First-principles data

Compound & Space group & Case & Method & Remark & Electron effective mass m* [m_0] \\
\hline
Cu2TiS2Te & Imm2 & - & mBEEF & doubtful & 2.87 \\
C13H6F3I2N & P212121 & at 4 GPa & HSE06+D3 & - & 2.90 \\
Ga5H9 & I4mm & - & rev-vdW-DF2 & - & 0.36 \\
CdAlInS2Te2 & C2 & - & PBEsol+D3(BJ) & doubtful & 0.19 \\
Li2SnBr6 & P-31m & - & HSE06+D3(BJ) & doubtful & 0.49 \\
C3H3N7O3 & P-1 & -0.8% biaxial strain in the (100) plane & r2SCAN+D3(BJ) & - & 9.07 \\
InGa4AlN6 & Pmm2 & - & r2SCAN+D3(BJ) & - & 0.18 \\
ordered Mg0.5Cd0.5Te & Amm2 & - & r2SCAN & - & 0.18 \\